| formula | symmetry | system | functional | theoretical band gap [eV] |
|---|---|---|---|---|
| Be2 Cd1 Hg1 Te4 | I-42m, #121 | - | HSE06 hybrid DFT | 1.67 |
| CaPdAuGa2 | I-4m2 | at 2.5 GPa | DFT (PBEsol) | 0.00 |
| Cu1 Ni1 Sn2 | P2_1/m, #11 | - | HSE06 hybrid DFT | 0.00 |
| Pd1 Rh5 Ti2 | I4/mmm, #139 | - | LAK | 0.00 |